Simulation summary

Q: What does HSE06@PBE give for neutral interstitial Mg (Mgᵢ) in Zn₃CdMg₂O₆ [P3m1, trigonal] (36-atom cell) (remark: doubtful)?
A: The calculated maximum bandgap in the neighbourhood of the Fermi energy is 1.238 eV.